DFT results

compound  symmetry  theory  result
KLiSe6At2  #146  DFT-PBEsol  volume 35.7 Å³/atom
Mo3CuAl4  #123  DFT-HSE06  density of states within about 0.2 eV of the Fermi level 0.442 states/eV per atom